Computed values

1. WMo2Re2S10, sheet, +3.6% biaxial strain in its plane: AM05 E_vac − E_VBM 4.90 eV
2. GeSSe, two-dimensional (2D) nanosheet, at the lattice parameters of PtSSe: r2SCAN (remark: doubtful) E_vac − E_VBM 6.72 eV
3. ZnCl2, two-dimensional (2D) nanosheet, biaxially strained in plane by +1%: r2SCAN+D3(BJ) E_vac − E_VBM 8.22 eV
4. MoO3, two-dimensional (2D) nanosheet, biaxially strained in plane by +2%: HSE06@PBE E_vac − E_VBM 9.72 eV
5. SnGeS4, two-dimensional (2D) nanosheet: LAK E_vac − E_VBM 6.92 eV
6. Y2Te2S, two-dimensional (2D) nanosheet, at the lattice parameters of Bi2Te2S: PBE E_vac − E_VBM 5.87 eV
7. GeSb2SeTe3, two-dimensional (2D) nanosheet: r2SCAN (remark: doubtful) E_vac − E_VBM 5.23 eV
8. Bi4HgSnTe8, two-dimensional (2D) nanosheet: PBEsol+D3(BJ) (remark: doubtful) E_vac − E_VBM 5.29 eV
9. TlBr, two-dimensional (2D) nanosheet, biaxially strained in plane by +1.6%: PBE E_vac − E_VBM 5.56 eV
10. GeS, two-dimensional (2D) nanosheet, biaxially strained in plane by +1%: PBE (remark: doubtful: it relaxed to a cell whose proportions differ from the given one's by over 8%) E_vac − E_VBM 5.15 eV
11. GeBi2Te4, two-dimensional (2D) nanosheet: SCAN E_vac − E_VBM 5.29 eV
12. VSe2, two-dimensional (2D) nanosheet, biaxially strained in plane by -1%: rSCAN E_vac − E_VBM 5.89 eV